Computed values

| crystal | case | theory | remark | E − [0.5 E(rutile TiO2) + 0.5 E(rutile GeO2)] [meV per formula unit] |
|---|---|---|---|---|
| coherent rutile TiO2/GeO2 multilayer with periodic (101) stacking | repeating sequence of 1 then 1 cation planes, unstressed cell | HSE06 on r2SCAN+rVV10 geometries | not checked against measurements | 117.2 |